NaAg7Cl12 (space group Im-3) was studied in hybrid DFT (HSE06), where its largest absolute integrated magnetization in any Ag atomic sphere equals 0.38 μ_B and its largest absolute integrated magnetization in any Cl atomic sphere equals 0.18 μ_B.

Within hybrid DFT (HSE06), BaF7Fe2 (space group P2_1/c, monoclinic) is found to have a largest absolute integrated magnetization in any Fe atomic sphere of 4.08 μ_B and a largest absolute integrated magnetization in any F atomic sphere of 0.10 μ_B.

Within hybrid DFT (HSE06), Cu2O5Sc2 (space group Pna2_1, orthorhombic) is found to have a largest absolute integrated magnetization in any Cu atomic sphere of 0.72 μ_B and a largest absolute integrated magnetization in any O atomic sphere of 0.15 μ_B.

Within hybrid DFT (HSE06), MgO7P2V (space group C2, monoclinic) is found to have a largest absolute integrated magnetization in any V atomic sphere of 2.27 μ_B.

Ca2CeP4Pa (space group P2/m, monoclinic) was studied in hybrid DFT (HSE06), where its largest absolute integrated magnetization in any Ce atomic sphere equals 0.98 μ_B.

CdCl9Cs3Mn2 (space group P-3m1, trigonal) was studied in hybrid DFT (HSE06), where its largest absolute integrated magnetization in any Mn atomic sphere equals 4.49 μ_B.

C11H13CuN5O4 (space group P-1, triclinic) was studied in hybrid DFT (HSE06), where its largest absolute integrated magnetization in any Cu atomic sphere equals 0.76 μ_B.

InNi2O6Sn (space group R3, rhombohedral) was studied in hybrid DFT (HSE06), where its largest absolute integrated magnetization in any Ni atomic sphere equals 1.52 μ_B.